Calculations on CmPS₃ [#14] with r2SCAN+rVV10 yield a formation energy of -1.27 eV per atom.
As measured, VO2 (P21/c) has a formation enthalpy of -2.46 eV/atom (298 K). Calculations on vanadium(IV) oxide [#84] with r2SCAN+U yield a formation energy of -2.46 eV per atom.